DFT results

Crystal  Space group  Case  Functional  Result  lab value
GeBi₂Te₄  R3̄m  -  r2SCAN+rVV10  lattice parameter a 4.333 Å; unit cell dimension c 41.97 Å; D_calc 7.306 g/cm3; mean nearest-neighbor separation 3.026 Å; minimum first-shell distance around Te 2.997 Å; maximum distance from Te to its first-shell neighbors 3.260 Å  a = 4.323 Å (trigonal), density 7.54 g/cm³ (hexagonal, experimental density)
SrGa₂S₂Se₂  Cccm  -  r2SCAN meta-GGA  lattice parameter a 6.169 Å; lattice parameter b 10.74 Å; unit cell dimension c 10.81 Å; D_calc 4.163 g/cm3; mean nearest-neighbor separation 2.448 Å  -
W₂Co₃Al  Cmmm  -1.2% biaxial strain parallel to (001)  r2SCAN meta-GGA  lattice parameter a 4.168 Å; lattice parameter b 12.84 Å; unit cell dimension c 2.731 Å; D_calc 12.98 g/cm3; mean nearest-neighbor separation 2.416 Å; minimum first-shell distance around Al 2.317 Å  -
Sn₃Ge₅  P4̄m2  +0.75% biaxial strain parallel to (110)  r2SCAN meta-GGA  lattice parameter a 4.256 Å; unit cell dimension c 12.15 Å; D_calc 5.425 g/cm3; mean nearest-neighbor separation 2.601 Å; minimum first-shell distance around Ge 2.531 Å; maximum distance from Ge to its first-shell neighbors 2.646 Å  -
GeSi₇  Amm2  -  r2SCAN meta-GGA  lattice parameter a 3.865 Å; lattice parameter b 7.728 Å; unit cell dimension c 10.93 Å; D_calc 2.739 g/cm3; mean nearest-neighbor separation 2.358 Å  -
AgAuSn₈  C222  -2% biaxial strain parallel to (100)  r2SCAN meta-GGA  lattice parameter a 6.646 Å; lattice parameter b 11.91 Å; unit cell dimension c 6.382 Å; D_calc 8.248 g/cm3; mean nearest-neighbor separation 2.884 Å; minimum first-shell distance around Au 2.878 Å  -
Al₄P₃Sb  R3m  +2.4% uniaxial strain parallel to [0001]  r2SCAN meta-GGA  lattice parameter a 3.968 Å; unit cell dimension c 40.21 Å; D_calc 2.931 g/cm3; mean nearest-neighbor separation 2.426 Å; minimum first-shell distance around Sb 2.568 Å; maximum distance from Sb to its first-shell neighbors 2.695 Å  -
In₃Ga₂N₄As  R3m  -  r2SCAN meta-GGA  lattice parameter a 3.546 Å; unit cell dimension c 44.08 Å; D_calc 6.381 g/cm3; mean nearest-neighbor separation 2.086 Å; minimum first-shell distance around N 1.917 Å; maximum distance from N to its first-shell neighbors 2.179 Å  -